Within r2SCAN+rVV10, N,N-dimethylsilylamine adsorbed on clean Pt(111) (coverage 0.94 per nm², reacted: split into SiC2H6N (on Pt) and 3 × H (on Pt), 3 Si-H bonds opened) is found to have a closest bonding distance of adsorbate Si to surface Pt of 2.25 Å and a closest bonding distance of adsorbate H to surface Pt of 1.84 Å.
Within rev-vdW-DF2, the ring species cyclo[C(CH₃)(SiCl₂)CHCHCHCH] adsorbed on Si-terminated PtSi(011), axes ordered b < a < c is found to have a shortest interfacial Si–Pt bond, adsorbate Si to surface Pt of 2.39 Å, a shortest interfacial C–Si bond, adsorbate C to surface Si of 1.97 Å, a maximum C-C bond length within the adsorbate of 1.57 Å, a C–Si bond distance in the adsorbate of 1.89 Å and a Si–Cl bond distance in the adsorbate of 2.10 Å.